Computed values

We ran r2SCAN+rVV10 on a surface O atom (bonded to 2 Ti, and to Hf of the adsorbate; level with the adsorbate-free surface's top heavy atom; one of 2 alike) beside reacted Hf(NMe2)4 (split into C6H18HfN3 (on O and Ti) and C2H6N (on Ti)) on bare (110) surface of rutile TiO2 (θ = 0.87 nm⁻²) (remark: other products may be lower) and found that its shortest O-Ti bond distance is 1.96 Å, its O-Ti bond length (max) is 2.02 Å and its length of the O-Hf bond to the adsorbed species is 2.11 Å.